DFT results

A nanosheet of BiAs2SbSe3Te3 was studied in revPBE (remark: doubtful: it includes the strain energy of another functional's geometry), where its ΔE_mix vs. isostructural 2D Bi3SbSe3Te3 and 2D As3SbSe3Te3 equals 7.080 meV/atom.